First-principles data

According to r²SCAN+rVV10 shifted to the HSE06 gap, tetragonal BaPt2Se3 (#92) has a long-wavelength limit of the optical refractive index n∞ of 2.85, an ε∞ of 8.13, a real refractive index (589 nm) of 3.29, a zero-frequency electronic birefringence Δn(0) of 0.341, a birefringence value (Δn) at λ = 589 nm of 0.678 and a direct-transition absorption onset at α = 1 × 10⁴ cm⁻¹ of 2.23 eV.
According to r²SCAN shifted to the HSE06 gap, hexagonal ScZn3P3 (#194) has a long-wavelength limit of the optical refractive index n∞ of 3.47, an ε∞ of 12.0, a real refractive index (589 nm) of 4.42, a zero-frequency electronic birefringence Δn(0) of 0.018, a birefringence value (Δn) at λ = 589 nm of 0.530 and a direct-transition absorption onset at α = 1 × 10⁴ cm⁻¹ of 1.46 eV.